When intact adsorbed SiCl4 on Ru(0001), with a quarter layer of O in hcp hollows (2×2) (coverage 0.99 per nm²) is calculated with r2SCAN on r2SCAN+rVV10 geometries (remark: at best metastable, as a reacted form is lower), the work function with the adsorbate is 4.70 eV.